Relaxed structures from a DFT study of Sc on W's site at the ⟨100⟩ edge dislocation in W (Im-3m)

They can include metastable forms and reference structures, such as a clean host or a free molecule. Learned potentials proposed many of the starting structures, and made any amorphous part.

The defect in the dipole's cell (ScW587), relaxed in PBEsol with the first 384 atoms held:
588
Lattice="33.445 0 0 0.0809 31.2054 2.2307 0 0 8.9226" pbc="T T T"
W 2.45 0.112 2.232
W 5.795 0.27 2.232
W 12.425 0.322 2.232
W 9.115 0.389 2.233
W 30.802 2.045 2.232
W 0.664 2.185 2.232
W 3.999 2.333 2.232
W 14.274 2.309 2.232
W 7.396 2.539 2.232
W 10.779 2.627 2.232
W 22.636 4.068 2.231
W 25.859 4.076 2.231
W 19.402 4.161 2.232
W 29.096 4.163 2.231
W 16.137 4.323 2.232
W 32.348 4.284 2.231
W 2.171 4.414 2.232
W 12.809 4.541 2.233
W 5.481 4.56 2.232
W 8.957 4.834 2.232
W 21.084 6.326 2.231
W 24.266 6.288 2.231
W 27.449 6.329 2.231
W 17.896 6.437 2.232
W 30.641 6.422 2.231
W 0.392 6.541 2.232
W 14.69 6.59 2.232
W 3.595 6.667 2.232
W 11.393 6.681 2.233
W 6.807 6.814 2.232
W 22.718 8.534 2.231
W 25.854 8.534 2.232
W 19.59 8.608 2.232
W 28.993 8.598 2.231
W 16.487 8.743 2.232
W 32.126 8.707 2.232
W 1.792 8.837 2.232
W 13.454 8.913 2.232
W 4.85 8.987 2.232
W 7.802 9.185 2.233
W 10.563 9.183 2.232
W 21.205 10.814 2.231
W 24.3 10.77 2.231
W 27.401 10.803 2.231
W 18.135 10.932 2.232
W 30.495 10.9 2.231
W 0.12 11.032 2.232
W 15.109 11.109 2.232
W 3.159 11.185 2.232
W 12.132 11.34 2.232
W 6.156 11.366 2.233
W 9.147 11.52 2.232
W 22.769 13.034 2.231
W 25.846 13.027 2.231
W 19.71 13.134 2.232
W 28.918 13.105 2.231
W 31.969 13.237 2.232
W 16.683 13.304 2.232
W 1.557 13.392 2.232
W 13.679 13.516 2.232
W 4.576 13.559 2.232
W 7.603 13.698 2.233
W 10.657 13.694 2.232
W 30.408 15.446 2.232
W 33.437 15.603 2.232
W 15.21 15.702 2.232
W 3.022 15.76 2.233
W 6.063 15.893 2.233
W 9.124 15.944 2.233
W 12.184 15.875 2.233
W 31.872 17.814 2.232
W 1.46 17.969 2.232
W 4.512 18.101 2.233
W 7.584 18.179 2.233
W 10.661 18.172 2.233
W 33.31 20.174 2.232
W 2.935 20.306 2.233
W 6.028 20.403 2.233
W 9.13 20.437 2.233
W 12.224 20.392 2.233
W 1.303 22.499 2.233
W 4.436 22.608 2.233
W 7.576 22.673 2.232
W 10.712 22.672 2.233
W 2.789 24.784 2.233
W 5.981 24.877 2.233
W 9.164 24.918 2.233
W 1.082 26.922 2.233
W 4.334 27.044 2.233
W 7.571 27.131 2.233
W 10.794 27.138 2.233
W 32.765 29.021 2.232
W 2.628 29.161 2.232
W 5.926 29.295 2.233
W 12.462 29.318 2.232
W 9.198 29.371 2.233
W 0.782 0.036 4.463
W 4.119 0.189 4.463
W 14.101 0.205 4.463
W 7.46 0.346 4.463
W 10.766 0.388 4.463
W 29.15 1.976 4.462
W 32.454 2.115 4.462
W 15.971 2.182 4.463
W 2.324 2.257 4.463
W 5.684 2.424 4.463
W 12.457 2.529 4.462
W 9.075 2.605 4.463
W 21.022 4.102 4.462
W 24.245 4.059 4.462
W 27.475 4.113 4.462
W 17.77 4.238 4.462
W 30.719 4.221 4.462
W 0.532 4.348 4.462
W 14.488 4.428 4.463
W 3.808 4.481 4.462
W 7.179 4.674 4.463
W 10.594 4.912 4.462
W 22.674 6.297 4.462
W 25.855 6.3 4.462
W 19.489 6.374 4.462
W 29.042 6.37 4.462
W 16.29 6.512 4.463
W 32.237 6.48 4.462
W 1.988 6.603 4.462
W 5.187 6.731 4.463
W 13.061 6.655 4.463
W 8.479 6.904 4.462
W 24.284 8.525 4.462
W 21.151 8.563 4.462
W 27.423 8.559 4.462
W 30.56 8.65 4.462
W 18.032 8.67 4.462
W 0.24 8.77 4.463
W 14.951 8.826 4.463
W 3.329 8.908 4.463
W 11.968 9.009 4.462
W 6.335 9.067 4.464
W 9.197 9.36 4.463
W 22.75 10.782 4.462
W 25.85 10.777 4.462
W 28.95 10.845 4.462
W 19.666 10.865 4.462
W 16.614 11.014 4.463
W 32.033 10.962 4.462
W 1.644 11.107 4.463
W 13.614 11.212 4.463
W 4.661 11.273 4.463
W 7.637 11.475 4.463
W 10.658 11.481 4.463
W 24.307 13.019 4.462
W 21.236 13.073 4.462
W 27.384 13.057 4.462
W 18.192 13.211 4.462
W 30.446 13.166 4.462
W 0.043 13.313 4.463
W 15.179 13.408 4.463
W 3.068 13.475 4.463
W 6.085 13.639 4.463
W 12.176 13.619 4.463
W 9.13 13.722 4.463
W 28.889 15.375 4.462
W 31.923 15.524 4.463
W 1.507 15.683 4.463
W 4.54 15.831 4.463
W 13.7 15.797 4.463
W 7.59 15.933 4.464
W 10.656 15.926 4.463
W 33.387 17.894 4.463
W 2.984 18.04 4.463
W 12.194 18.133 4.463
W 6.046 18.15 4.464
W 9.123 18.187 4.464
W 1.396 20.244 4.463
W 4.48 20.361 4.463
W 7.579 20.429 4.463
W 10.68 20.424 4.464
W 2.869 22.557 4.463
W 6.007 22.647 4.463
W 9.146 22.681 4.463
W 1.193 24.726 4.463
W 4.387 24.836 4.464
W 7.574 24.906 4.463
W 10.756 24.91 4.463
W 2.711 26.986 4.463
W 5.955 27.093 4.463
W 9.185 27.148 4.463
W 0.975 29.091 4.463
W 4.28 29.231 4.463
W 7.566 29.345 4.463
W 10.829 29.363 4.463
W 32.647 31.17 4.463
W 2.45 0.112 6.693
W 5.795 0.27 6.694
W 12.425 0.322 6.694
W 9.115 0.389 6.694
W 30.802 2.045 6.693
W 0.664 2.185 6.693
W 3.999 2.333 6.693
W 14.274 2.309 6.694
W 7.396 2.539 6.694
W 10.779 2.627 6.694
W 22.636 4.068 6.693
W 25.859 4.076 6.693
W 19.402 4.161 6.693
W 29.096 4.163 6.693
W 16.137 4.323 6.693
W 32.348 4.284 6.693
W 2.171 4.414 6.693
W 12.809 4.541 6.694
W 5.481 4.56 6.694
W 8.957 4.834 6.694
W 21.084 6.326 6.693
W 24.266 6.288 6.693
W 27.449 6.329 6.693
W 17.896 6.437 6.693
W 30.641 6.422 6.693
W 0.392 6.541 6.693
W 14.69 6.59 6.693
W 3.595 6.667 6.693
W 11.393 6.681 6.694
W 6.807 6.814 6.693
W 22.718 8.534 6.693
W 25.854 8.534 6.693
W 19.59 8.608 6.693
W 28.993 8.598 6.693
W 16.487 8.743 6.693
W 32.126 8.707 6.693
W 1.792 8.837 6.693
W 13.454 8.913 6.693
W 4.85 8.987 6.694
W 7.802 9.185 6.694
W 10.563 9.183 6.694
W 21.205 10.814 6.693
W 24.3 10.77 6.692
W 27.401 10.803 6.693
W 18.135 10.932 6.693
W 30.495 10.9 6.693
W 0.12 11.032 6.693
W 15.109 11.109 6.693
W 3.159 11.185 6.693
W 12.132 11.34 6.693
W 6.156 11.366 6.694
W 9.147 11.52 6.694
W 22.769 13.034 6.693
W 25.846 13.027 6.693
W 19.71 13.134 6.693
W 28.918 13.105 6.693
W 31.969 13.237 6.693
W 16.683 13.304 6.693
W 1.557 13.392 6.693
W 13.679 13.516 6.694
W 4.576 13.559 6.694
W 7.603 13.698 6.694
W 10.657 13.694 6.694
W 30.408 15.446 6.693
W 33.437 15.603 6.694
W 15.21 15.702 6.693
W 3.022 15.76 6.694
W 6.063 15.893 6.694
W 9.124 15.944 6.694
W 12.184 15.875 6.694
W 31.872 17.814 6.693
W 1.46 17.969 6.694
W 4.512 18.101 6.694
W 7.584 18.179 6.694
W 10.661 18.172 6.694
W 33.31 20.174 6.694
W 2.935 20.306 6.694
W 6.028 20.403 6.694
W 9.13 20.437 6.694
W 12.224 20.392 6.694
W 1.303 22.499 6.694
W 4.436 22.608 6.694
W 7.576 22.673 6.694
W 10.712 22.672 6.694
W 2.789 24.784 6.694
W 5.981 24.877 6.694
W 9.164 24.918 6.694
W 1.082 26.922 6.694
W 4.334 27.044 6.694
W 7.571 27.131 6.694
W 10.794 27.138 6.694
W 32.765 29.021 6.693
W 2.628 29.161 6.694
W 5.926 29.295 6.694
W 12.462 29.318 6.694
W 9.198 29.371 6.694
W 0.782 0.036 8.924
W 4.119 0.189 8.924
W 14.101 0.205 8.925
W 7.46 0.346 8.925
W 10.766 0.388 8.925
W 29.15 1.976 8.924
W 32.454 2.115 8.924
W 15.971 2.182 8.924
W 2.324 2.257 8.924
W 5.684 2.424 8.925
W 12.457 2.529 8.924
W 9.075 2.605 8.925
W 21.022 4.102 8.924
W 24.245 4.059 8.924
W 27.475 4.113 8.924
W 17.77 4.238 8.924
W 30.719 4.221 8.924
W 0.532 4.348 8.924
W 14.488 4.428 8.925
W 3.808 4.481 8.924
W 7.179 4.674 8.924
W 10.594 4.912 8.924
W 22.674 6.297 8.924
W 25.855 6.3 8.924
W 19.489 6.374 8.924
W 29.042 6.37 8.923
W 16.29 6.512 8.924
W 32.237 6.48 8.924
W 1.988 6.603 8.924
W 5.187 6.731 8.925
W 13.061 6.655 8.925
W 8.479 6.904 8.924
W 24.284 8.525 8.924
W 21.151 8.563 8.924
W 27.423 8.559 8.924
W 30.56 8.65 8.924
W 18.032 8.67 8.924
W 0.24 8.77 8.924
W 14.951 8.826 8.924
W 3.329 8.908 8.924
W 11.968 9.009 8.924
W 6.335 9.067 8.925
W 9.196 9.36 8.925
W 22.75 10.782 8.924
W 25.85 10.777 8.924
W 28.95 10.845 8.924
W 19.666 10.865 8.924
W 16.614 11.014 8.925
W 32.033 10.962 8.924
W 1.644 11.107 8.925
W 13.614 11.212 8.924
W 4.661 11.273 8.925
W 7.637 11.475 8.925
W 10.658 11.481 8.925
W 24.307 13.019 8.924
W 21.236 13.073 8.924
W 27.384 13.057 8.924
W 18.192 13.211 8.924
W 30.446 13.166 8.924
W 0.043 13.313 8.925
W 15.179 13.408 8.924
W 3.068 13.475 8.924
W 6.085 13.639 8.925
W 12.176 13.619 8.925
W 9.13 13.722 8.925
W 28.889 15.375 8.924
W 31.923 15.524 8.924
W 1.507 15.683 8.924
W 4.54 15.831 8.924
W 13.7 15.797 8.924
W 7.59 15.933 8.924
W 10.656 15.926 8.924
W 33.387 17.894 8.923
W 2.984 18.04 8.924
W 12.194 18.133 8.924
W 6.046 18.15 8.924
W 9.123 18.187 8.924
W 1.396 20.244 8.924
W 4.48 20.361 8.924
W 7.579 20.429 8.924
W 10.68 20.424 8.924
W 2.869 22.557 8.924
W 6.007 22.647 8.924
W 9.146 22.681 8.924
W 1.193 24.726 8.924
W 4.387 24.836 8.924
W 7.574 24.906 8.924
W 10.756 24.91 8.924
W 2.711 26.986 8.924
W 5.955 27.093 8.924
W 9.185 27.148 8.924
W 0.975 29.091 8.924
W 4.28 29.231 8.924
W 7.566 29.345 8.924
W 10.829 29.363 8.924
W 32.647 31.17 8.924
W 15.828 0.058 2.232
W 24.237 1.844 2.23
W 20.965 1.901 2.231
W 27.508 1.914 2.233
W 17.654 2.07 2.232
W 21.245 15.317 2.231
W 24.31 15.256 2.231
W 27.369 15.316 2.231
W 18.214 15.491 2.232
W 22.775 17.489 2.231
W 25.831 17.506 2.231
W 19.736 17.654 2.231
W 28.851 17.655 2.232
W 16.74 17.897 2.232
W 13.717 18.073 2.232
W 24.291 19.667 2.232
W 21.262 19.767 2.231
W 27.26 19.861 2.231
W 30.263 20.027 2.232
W 18.315 20.088 2.232
W 15.291 20.275 2.232
W 22.806 21.751 2.231
W 25.583 22.078 2.231
W 28.558 22.23 2.231
W 19.978 22.272 2.232
W 31.63 22.371 2.232
W 16.942 22.46 2.232
W 13.841 22.602 2.232
Sc 22.504 24.322 2.233
W 26.588 24.434 2.232
W 29.827 24.545 2.232
W 18.776 24.61 2.231
W 33.035 24.665 2.232
W 15.55 24.772 2.232
W 12.351 24.883 2.232
W 24.477 26.465 2.231
W 20.747 26.603 2.232
W 27.956 26.659 2.232
W 31.26 26.794 2.232
W 17.328 26.875 2.232
W 14.04 27.046 2.232
W 22.643 28.636 2.231
W 26.023 28.679 2.232
W 19.223 28.863 2.232
W 29.436 28.88 2.232
W 15.791 29.133 2.232
W 24.314 30.83 2.231
W 21 30.91 2.231
W 27.64 30.943 2.231
W 17.619 31.135 2.232
W 30.982 31.097 2.232
W 24.195 21.912 4.447
W 22.603 1.857 4.462
W 25.868 1.863 4.462
W 19.313 1.975 4.462
W 22.776 15.274 4.462
W 25.843 15.272 4.463
W 19.727 15.397 4.463
W 16.711 15.599 4.463
W 24.305 17.48 4.463
W 21.25 17.561 4.464
W 27.342 17.577 4.463
W 30.359 17.736 4.462
W 18.242 17.784 4.463
W 15.234 17.995 4.463
W 22.775 19.69 4.482
W 25.779 19.758 4.461
W 28.76 19.943 4.462
W 19.803 19.959 4.467
W 31.781 20.102 4.462
W 16.808 20.188 4.462
W 13.761 20.344 4.462
W 21.428 22.138 4.469
W 27.071 22.156 4.457
W 30.089 22.303 4.461
W 18.468 22.368 4.46
W 33.186 22.437 4.463
W 15.396 22.54 4.462
W 12.279 22.646 4.463
W 24.965 24.378 4.528
W 20.362 24.514 4.483
W 28.235 24.485 4.458
W 31.439 24.604 4.462
W 17.148 24.695 4.459
W 13.945 24.837 4.464
W 22.625 26.434 4.452
W 26.271 26.57 4.478
W 29.624 26.731 4.462
W 19.003 26.765 4.465
W 32.898 26.858 4.462
W 15.68 26.969 4.462
W 12.414 27.105 4.463
W 24.326 28.617 4.479
W 20.946 28.733 4.464
W 27.753 28.795 4.463
W 17.489 29.014 4.461
W 31.109 28.952 4.462
W 14.12 29.236 4.462
W 22.66 30.853 4.461
W 25.969 30.864 4.463
W 19.322 31.011 4.458
W 29.313 31.021 4.463
W 15.829 0.058 6.694
W 24.237 1.844 6.694
W 20.965 1.901 6.694
W 27.508 1.915 6.691
W 17.654 2.07 6.693
W 21.246 15.322 6.693
W 24.31 15.26 6.693
W 27.368 15.317 6.693
W 18.217 15.496 6.693
W 22.776 17.495 6.693
W 25.828 17.516 6.693
W 19.744 17.67 6.693
W 28.851 17.653 6.693
W 16.741 17.896 6.693
W 13.718 18.073 6.693
W 24.287 19.693 6.693
W 21.284 19.826 6.693
W 27.267 19.854 6.692
W 30.266 20.026 6.693
W 18.308 20.083 6.693
W 15.29 20.276 6.693
W 22.849 21.951 6.693
W 25.608 22.049 6.693
W 28.567 22.227 6.693
W 19.967 22.26 6.693
W 31.632 22.37 6.693
W 16.942 22.463 6.693
W 13.842 22.601 6.693
W 22.053 24.419 6.691
W 26.622 24.418 6.693
W 29.833 24.541 6.693
W 18.767 24.605 6.694
W 33.036 24.665 6.693
W 15.55 24.772 6.693
W 12.352 24.883 6.694
W 24.255 26.348 6.693
W 20.726 26.645 6.692
W 27.966 26.659 6.693
W 31.26 26.793 6.693
W 17.332 26.876 6.693
W 14.042 27.047 6.693
W 22.629 28.649 6.693
W 26.004 28.659 6.692
W 19.197 28.889 6.693
W 29.439 28.88 6.693
W 15.79 29.132 6.694
W 24.315 30.837 6.692
W 20.995 30.918 6.693
W 27.632 30.934 6.693
W 17.615 31.138 6.693
W 30.981 31.098 6.693
W 22.603 1.856 8.924
W 25.868 1.865 8.923
W 19.314 1.976 8.924
W 22.776 15.274 8.923
W 25.843 15.273 8.922
W 19.727 15.397 8.922
W 16.711 15.599 8.923
W 24.305 17.48 8.922
W 21.25 17.561 8.921
W 27.342 17.577 8.922
W 30.359 17.736 8.924
W 18.242 17.783 8.922
W 15.234 17.994 8.923
W 22.775 19.689 8.904
W 25.779 19.757 8.924
W 28.76 19.943 8.923
W 19.803 19.959 8.919
W 31.781 20.102 8.924
W 16.808 20.187 8.924
W 13.761 20.344 8.925
W 24.195 21.91 8.938
W 21.429 22.138 8.917
W 27.072 22.156 8.928
W 30.089 22.303 8.925
W 18.468 22.368 8.925
W 33.186 22.437 8.924
W 15.396 22.54 8.925
W 12.279 22.646 8.924
W 24.964 24.377 8.861
W 20.364 24.514 8.902
W 28.235 24.485 8.928
W 31.439 24.604 8.924
W 17.148 24.695 8.927
W 13.945 24.837 8.922
W 22.627 26.433 8.935
W 26.27 26.569 8.907
W 29.624 26.731 8.924
W 19.004 26.764 8.921
W 32.898 26.858 8.924
W 15.68 26.968 8.925
W 12.414 27.105 8.924
W 24.327 28.618 8.907
W 20.946 28.732 8.922
W 27.752 28.795 8.923
W 17.49 29.014 8.925
W 31.108 28.952 8.924
W 14.12 29.236 8.925
W 22.66 30.854 8.924
W 25.969 30.864 8.923
W 19.322 31.011 8.928
W 29.313 31.021 8.923
